Formula  Space group  Case  Theory  min. optical phonon freq. at Γ (imag. as negative) [cm-1]
NbAs  I4_1md, #109  +2.4% biaxial strain in the (100) plane  BLYP  125.4